formula & case & theory & remark & result \\
\hline
2H-WSe2 (P63/mmc) with Os on 4.17% of the W sites (6.7×10²⁰ cm⁻³) & bulk layered crystal, periodic array of neutral dopants, at the undoped r2SCAN+rVV10 lattice, site symmetry mm2, no spin-orbit coupling & LAK on r2SCAN+rVV10 geometries & not checked against measurements & height of the conduction valley at 0.25 of the K-to-H distance above the conduction band minimum in the pristine host 0.262 eV; change on doping of the conduction-band valley energy at 0.25 from K to H relative to E_C 0.032 eV; depth of the valence valley at K below the valence band edge in the undoped host 0.222 eV; Δ depth of the K valence valley below the valence band edge, doped vs. undoped -0.036 eV \\
2H-WSe₂ (P63/mmc) with a substitutional Br_Se density of 5.0×10²⁰ cm⁻³ (1.56% of the Se sublattice) & layered bulk crystal, periodic neutral dopants, pristine r2SCAN+rVV10 cell, no SOC & TASK on r2SCAN+rVV10 geometries & not checked against measurements; its carriers are neither clearly free nor bound & height of the conduction valley at 0.25 of the K-to-H distance above the conduction band minimum in the pristine host 0.096 eV; depth of the valence valley at K below the valence band edge in the undoped host 0.222 eV; Δ depth of the K valence valley below the valence band edge, doped vs. undoped -0.011 eV \\
2H-WSe₂ (P63/mmc) with a substitutional Mo_W density of 6.7×10²⁰ cm⁻³ (4.17% of the W sublattice) & layered bulk crystal, periodic neutral dopants, pristine r2SCAN+rVV10 cell, no SOC & r2SCAN on r2SCAN+rVV10 geometries & not checked against measurements & height of the conduction valley at 0.25 of the K-to-H distance above the conduction band minimum in the pristine host 0.255 eV; change on doping of the conduction-band valley energy at 0.25 from K to H relative to E_C 0.002 eV; depth of the valence valley at K below the valence band edge in the undoped host 0.225 eV; Δ depth of the K valence valley below the valence band edge, doped vs. undoped 0.002 eV \\
2H-MoSe₂ (P63/mmc) with a substitutional S_Se density of 3.2×10²⁰ cm⁻³ (1% of the Se sublattice) & layered bulk crystal, periodic neutral dopants, pristine r2SCAN+rVV10 cell, no SOC & LAK on r2SCAN+rVV10 geometries & not checked against measurements & height of the conduction valley at 0.25 of the K-to-H distance above the conduction band minimum in the pristine host 0.172 eV; change on doping of the conduction-band valley energy at 0.25 from K to H relative to E_C -0.010 eV; depth of the valence valley at K below the valence band edge in the undoped host 0.315 eV; Δ depth of the K valence valley below the valence band edge, doped vs. undoped 0.007 eV \\
2H-WSe₂ (P63/mmc) with a substitutional Te_Se density of 6.7×10²⁰ cm⁻³ (2.08% of the Se sublattice) & layered bulk crystal, periodic neutral dopants, pristine r2SCAN+rVV10 cell, no SOC & HSE06 on r2SCAN+rVV10 geometries & not checked against measurements & height of the conduction valley at 0.25 of the K-to-H distance above the conduction band minimum in the pristine host 0.256 eV; change on doping of the conduction-band valley energy at 0.25 from K to H relative to E_C 0.030 eV; depth of the valence valley at K below the valence band edge in the undoped host 0.190 eV; Δ depth of the K valence valley below the valence band edge, doped vs. undoped -0.009 eV \\